When the etch step (*O)2SiF2 + HCl(g) → (*O)SiClF2 + *OH (HCl breaking the Si-O back bond; once the site has reacted with 1 HF) on a-SiO2 with 4.1 F atoms/nm² (cleavage of the 1.60 Å bond of the Si initially coordinated by F at 1.56 and 1.57 Å and O at 1.60 and 1.60 Å, cell area 1.45 nm²) is calculated with r2SCAN+rVV10 (remark: one patch of a glass that a learned potential made; one site of one small amorphous model; the surface is metastable, as it has a lower form; charges from the smooth valence density), the Bader charge of the reacting O atom at the transition state is -1.56 e, the Bader charge of the reacting Si atom at the transition state is 3.24 e, the Bader charge of the reacting Cl atom at the transition state is -0.66 e and the Bader charge of the reacting H atom at the transition state is 0.64 e.